amorphous mixed oxide of indium, gallium and zinc in the atomic proportions 10:1:1, O atom (bonded to 2 In and 2 Zn; 3.25 Å from the defect) at an O vacancy (charge +2; the missing O was bonded to 2 In and 2 Zn; nearest metals Zn at 2.2 Å, In at 2.3 Å, In at 2.5 Å, Zn at 2.5 Å and In at 3.4 Å) / HSE06 on r²SCAN geometries (remark: such values missed their lab check; a learned potential made the glass) / C_Q (e²qQ/h) of ¹⁷O: -1.38 MHz
added Rh atom in a-Si$_2$N$_2$O, q = 0, ensemble mean over amorphous models, lowest-energy site in each / HSE06 on r²SCAN geometries (remark: not checked against measurements; a learned potential made the glass; the guest binds to a flaw of the glass in some cells) / solution energy with a gas-phase Rh atom as reference: -2.84 eV
Al on Si's site near the interface of SiO2 on the polar faces of Al0.25Ga0.75N, 5.7 Å into the amorphous SiO2 from interface 2, the N face, (000-1), of Al0.25Ga0.75N against SiO2, at a site bonded to 4 O / TASK (remark: one site in one model; one charge is only metastable; the same calculation in HSE06 missed its lab check) / ε(+1/0) − E$_{VBM}$, Al$_{0.25}$Ga$_{0.75}$N: -0.65 eV
gaseous Co(EtCp)(OH)⁺, singlet, cation of: (ethylcyclopentadienyl)(hydroxo)cobalt / B2GP-PLYP-D3(BJ)//ωB97X-D3(BJ) (remark: the triplet is spin-contaminated, so the true gap may differ much; a ground state's spin is unsure) / relative electronic energy of the triplet (singlet = 0): 1.28 eV
InGaZnO4 (R3m) with Ta on 4% of the Ga sites (4.9×10²⁰ cm⁻³), crystal with Ga and Zn in separate layers, periodic array of neutral dopants, at the undoped r2SCAN lattice, no spin-orbit coupling / TASK on r²SCAN geometries (remark: not checked against measurements) / doped-to-undoped band velocity ratio at the Fermi surface, corrected for supercell band folding: 1 / Fermi-surface spectral weight of the unfolded band: 98 % / Ta-projected weight of the band at E$_F$: 0.6 % / fraction of the band on the replaced host atom prior to doping, at the Fermi surface: 0.7 %
anatase TiO2 with 2 In for Ti and 1 Mo for Ti in 16 formula units, lowest arrangement found, stress-free, space group C2, the ideal anatase cell's axes a ≤ b / GGA-PBEsol (remark: not checked against measurements; functionals disagree on whether it's polar; includes local shifts around the defects) / average a-axis polar displacement of titanium atoms: 0.009 Å / average polar displacement of Ti along b: 0.009 Å / mean polar off-centring of titanium along the c axis: 0.000 Å
a single Pb adatom on Al(100) / GGA-PBEsol (remark: the same calculation in r2SCAN+rVV10 missed its lab check on metal adatoms) / ΔE$_{ads}$ from the free atom (negative = exothermic): -3.776 eV
Ge(100)-(2×1) with one OH and one H per dimer, all OH on the same side of the dimer row, reaction O-H* + Ta(NMe2)5 → O-Ta(NMe2)4* + HNMe2 (first ligand exchange), lateral cell area of 1.28 nm² / transition-state theory on rev-vdW-DF2//r²SCAN+rVV10 (remark: r2SCAN+rVV10 missed its lab check on barriers) / common logarithm of the rate constant in s⁻¹ for the adsorbed reactant to cross the barrier at 100 °C: 12.0 / common logarithm of the rate constant in s⁻¹ for the adsorbed reactant to cross the barrier at 200 °C: 12.0 / common logarithm of the rate constant in s⁻¹ for the adsorbed reactant to cross the barrier at 300 °C: 12.1 / common logarithm of the rate constant in s⁻¹ for the adsorbed reactant to cross the barrier at 400 °C: 12.1
amorphous InGaZnO4 with 6.9 OH per nm², band of the skeletal bend at Si bonded to two C, N and O (mixed with the skeletal bend at N bonded to two C and Si; In-O stretch of OH bonded to Ga and In; one mode per cell) at the reacting site before the step O-H* + O-SiMe2(NMe2)* → (O)2SiMe2* + HNMe2 (earlier: SiMe2(NMe2)2 binds at O-H and loses NMe2 as HNMe2), 1.2 nm² cell / r²SCAN+rVV10 (remark: not checked against measurements; one small patch, and a learned potential made the glass; less sure, as it couples to atoms that were held) / infrared band strength per cell for out-of-plane polarisation: 11 km/mol
HfZrO4 (space group Pc), Y on Zr's site next to a vacancy of O, polar orthorhombic phase, Hf and Zr in alternate (001) planes, charge +2, spin 1/2, on the O site with 1 Hf and 2 Zr at a mean 2.11 Å, about C1 symmetry, nucleus: O with 2 Hf at 2.03 to 2.19 Å and 1 Zr at 2.15 Å, 4.97 Å from the atom with the most spin / HSE / isotropic hyperfine parameter a for ¹⁷O: -3.51 MHz / A$_{dip}$(¹⁷O) (A∥ = A$_{iso}$ + 2A_dip): -3.69 MHz / e²qQ/h for ¹⁷O: 1.68 MHz / asymmetry parameter of the electric-field-gradient (EFG) tensor: 0.39 / spin-up minus spin-down electron count in the atom's Voronoi cell: 0.020 electrons / l = 0 projected spin population in the atom's PAW sphere: 0.001 electrons
HF/fluorinated Y$_2$O$_3$(111) (bixbyite, 4.1 HF per nm² adsorbed on a surface with 3.1 bridging F per nm²), A = 1.94 nm² per surface cell / rev-vdW-DF2//r²SCAN+rVV10 (remark: a rebuilt layer, which a real surface needn't reach) / shift of the vacuum level from the unmodified surface, relative to the potential deep in the slab: -0.95 eV
α-cristobalite SiO2(101) with 4.9 single silanols per nm², reaction O-H* + SiH2Me2 → O-SiHMe2* + H2 (first ligand exchange), 1.63 nm² cell / r²SCAN+rVV10 / product bond length r(Si–O) for the newly formed bond: 1.66 Å
uncovered (0001) face of ruthenium, surface Ru atom (bonded to 9 Ru, and to N and Hf of the adsorbate; 0.2 Å above the adsorbate-free surface's top heavy atom; one of 2 alike) beside intact adsorbed Hf(NEt2)4, 0.63 nm⁻² coverage / r²SCAN+rVV10 / shortest Ru-Ru bond distance: 2.64 Å / longest Ru-Ru bond distance: 2.89 Å / Ru–N bond length to the adsorbate: 2.27 Å / Ru–Hf bond length to the adsorbate: 2.84 Å
hydroxylated ($\bar{1}$11) face of monoclinic-phase HfO$_2$ bearing 2.3 terminal and 2.3 bridging OH groups per square nanometer, N atom (in C4H12N2Zr; bonded to 2 C and Zr, and to Hf of the surface) of the adsorbed product of the step O-H* + O-Zr(NMe2)3* → (O)2Zr(NMe2)2* + HNMe2 (earlier: Zr(NMe2)4 binds at O-H and loses NMe2 as HNMe2), 0.76 nm⁻² coverage / PBEsol ΔSCF on r²SCAN+rVV10 geometries (remark: not checked against measurements; the product may have lower forms) / N 1s binding energy shift with respect to N bound to 2 C and one Zr in gas-phase TDMAZr: 0.13 eV
titanium trialuminide (space group I4/mmm), D0₂₂, ideal tension in [001], relaxed transverse and shear stresses / r²SCAN (remark: this method missed its lab check; in r2SCAN an instability sets in before the peak) / ideal tensile strength (first maximum of the true stress): 27.6 GPa / ideal strength to Young's modulus ratio: 0.124
nickel monosilicide (space group Pnma), aluminum–nitrogen pair, where aluminum replaces silicon and nitrogen is displaced from the center of a vacant nickel site,, MnP prototype, 96 sites in the supercell, d = 1.90 Å, site distance 2.26 Å, common host neighbours: 1, 2 Si + 1 Ni around N / RPBE on rescaled r²SCAN geometries (remark: not checked against measurements; may include binding to the vacancy beside N; the interaction reaches far, so further shells and periodic images may matter) / E$_b$ (positive if bound): 0.377 eV
bare Ir(111), Al atom (in C4H10AlO; bonded to O and C, and to 2 Ir of the surface) of the adsorbed product of the step AlMe2(OiPr) → AlMe(OiPr)* + Me*, coverage 0.98 per nm² / RPBE ΔSCF on r²SCAN+rVV10 geometries (remark: its lab check passed, but had no case like this; its calibration, in a metal, may not carry over; the product may have lower forms) / E$_B$(Al 2p3/2) (E$_F$ = 0, calibrated to one experimental line): 72.50 eV
alpha-aluminium oxide (space group R$\bar{3}$c), (La$_{Al}$–Ga$_{Al}$) defect complex, charge -1, spin 1/2, about C1 symmetry, nucleus: Al with 6 O at 1.84 to 1.98 Å, 3.67 Å from the atom with the most spin / HSE (remark: this charge is never the stable one) / spin-up minus spin-down electron count in the atom's Voronoi cell: 0.002 electrons / l = 0 projected spin population in the atom's PAW sphere: 0.001 electrons
amorphous oxide of In and Ga in the atomic ratio 1:1, Ga atom (bonded to 4 O at 1.77 to 1.90 Å), defect-free, melt-quenched sample 5 / HSE06 on r²SCAN geometries (remark: such values missed their lab check; a learned potential made the glass) / NQCC C_Q for Ga-71: 26.1 MHz
Si-doped GaSb (F-43m, 5.5×10²⁰ cm⁻³, 3.12% of Ga sites substituted), periodic dopant array, charge state q = 0, cell fixed to the undoped r2SCAN+rVV10 lattice, no SOC / TASK on r²SCAN geometries (remark: the same calculation in HSE06 missed its lab check; the sampled k-points may miss some valleys) / increase in the optical gap ΔE$_g$,opt (undoped host, equal electron density in jellium): 0.597 eV / optical effective mass m*$_{opt}$ of the dopant-free host with as many extra electrons and a uniform neutralizing background: 0.175 m0 / bare free-carrier plasmon energy of the impurity-free host with the same number of added electrons in jellium: 2.08 eV
gaseous SiCl2(OMe), name: dichloro(methoxo)silicon / binary-encounter-Bethe (BEB) theory on G0W0 levels//ωB97X-D3(BJ) (remark: not checked against measurements) / 10 eV total electron ionisation (EI) cross-section: 0.104 Å² / 12 eV total electron ionisation (EI) cross-section: 0.316 Å² / 15 eV total electron ionisation (EI) cross-section: 1.83 Å² / 20 eV total electron ionisation (EI) cross-section: 5.05 Å² / 30 eV total electron ionisation (EI) cross-section: 9.67 Å² / 50 eV total electron ionisation (EI) cross-section: 13.5 Å²
hafnon (hafnium orthosilicate), point defect La$_{Hf}$, spin-polarized, total moment 1 μB at charge state 0 and 0 μB at charge state -1 / HISS (remark: such values missed their lab check) / classical (Franck-Condon) emission energy for radiative electron capture at charge 0: 5.41 eV / E$_{abs}$ for hole photoemission to the valence band from q = 0 (vertical): 2.80 eV
amorphous mixed oxide of indium, gallium and zinc in the atomic proportions 4:1:1, O atom (bonded to 4 In and 1 Zn; 3.10 Å from the defect) at an O vacancy (charge 0; the missing O was bonded to 4 In; nearest metals In at 1.9 Å, In at 2.2 Å, In at 2.3 Å, In at 2.7 Å and In at 3.9 Å) / HSE06 on r²SCAN geometries (remark: such values missed their lab check; a learned potential made the glass) / C_Q (e²qQ/h) of ¹⁷O: -1.09 MHz
tetragonal zirconium oxide, point defect Mg$_{Zr}$ / DD-RSH-CAM (remark: this charge state isn't settled) / d$_{NN}$(Mg–O) at q = +2: 1.91 Å / Mg off-site displacement, q = +2: 0.58 Å
amorphous In-Ga-Zn oxide (In:Ga:Zn = 3:2:1), In atom (bonded to 6 O; 3.91 Å from the defect) at an O vacancy holding one H (charge -1; as H on metal; the missing O was bonded to 2 In and 1 Ga; nearest metals Ga at 1.9 Å, In at 2.3 Å, In at 2.3 Å, In at 3.3 Å and In at 3.5 Å) / r²SCAN (remark: such values missed their lab check, which had only other elements; a learned potential made the glass; it may ionize in a larger cell; metals trap two of the electrons, and in HSE06 such forms are almost never as stable as charge +1; the sign means little, as η is near 1) / quadrupole coupling constant C_Q of ¹¹⁵In: -84 MHz / EFG tensor asymmetry: 0.97
single titanium adatom on silver (111) subjected to 1.5% in-plane biaxial compression / GGA-PBEsol (remark: not checked against measurements) / lowest-barrier direction's hop activation energy: 0.021 eV
clean RuAl(110) surface, ordered monolayer of the amine C10H6F17N (R-NH2 → RNH2*, R = 1H,1H,2H,2H-perfluorodecyl), grafting density 3.19 molecules/nm², 2 per simulation cell / rev-vdW-DF2 (remark: this kind of calculation missed its lab check; r2SCAN+rVV10's magnetism here may be an artefact) / ML thickness (top atom of uncoated substrate to top atom of film, leaving out H): 12.9 Å
amorphous oxide of In and Ga in the atomic ratio 2:1, O atom (bonded to 4 In; 3.19 Å from the defect) at an O vacancy (charge +2; the missing O was bonded to 2 In and 1 Ga; nearest metals Ga at 2.0 Å, In at 2.3 Å, In at 2.5 Å, Ga at 2.7 Å and In at 3.0 Å) / HSE06 on r²SCAN geometries (remark: such values missed their lab check; a learned potential made the glass) / C_Q (e²qQ/h) of ¹⁷O: -2.41 MHz
gas-phase proton-transfer ligand exchange between SnCl$_2$ and CH$_3$C(O)OH forming Sn(CH$_3$C(O)O)Cl + HCl / transition-state theory with Eckart tunneling on ωB97M-V//ωB97X-D3(BJ) (remark: this method missed its lab check on rates) / high-pressure-limit log₁₀(reaction efficiency per collision) at 100 °C: -5.1 / high-pressure-limit log₁₀(reaction efficiency per collision) at 200 °C: -5.2 / high-pressure-limit log₁₀(reaction efficiency per collision) at 300 °C: -5.2 / high-pressure-limit log₁₀(reaction efficiency per collision) at 400 °C: -5.2
atomic N adsorbed on Rh(111) precovered with 1.3 hfac per nm², 1.57 nm² cell, hfac: hexafluoroacetylacetonate / r²SCAN+rVV10//rev-vdW-DF2 (remark: the same calculation in rev-vdW-DF2 missed its lab check on clean surfaces; the slab's lower magnetic state isn't used; the clean surface's cell may differ in width) / ΔE$_{ads}$ relative to the clean surface (positive = weaker adsorption): 0.06 eV
the reaction Ti(CH3CH(CH3)O)4* → Ti(CH3CH(CH3)O)3* + CH3CH(CH3)O* on Si-terminated C54-TiSi2(111) precovered with 7.7 Cl per nm², 1.82 nm² cell / rev-vdW-DF2 (remark: this method missed its lab check on clean surfaces' barriers; the surface itself rearranges; the layer rearranges into a higher form than its reference, and a lower one may exist; may include a further rebuilding of the surface; any barrier to entering the layer is left out) / saddle-point energy with respect to the gaseous reactant: 0.06 eV
PH3 adsorbed on graphite(0001), coverage 0.77 per nm², intact / r²SCAN+rVV10 / surface deformation energy: 0.01 eV / E(adsorbate in adsorbed geometry) − E(relaxed free adsorbate): 0.00 eV / interaction energy between the deformed adsorbate and the deformed surface: -0.21 eV / nonlocal dispersion contribution to the adsorption energy: -0.15 eV / ZPE change on adsorption: 0.03 eV / highest harmonic vibrational frequency of the adsorbate: 2395 1/cm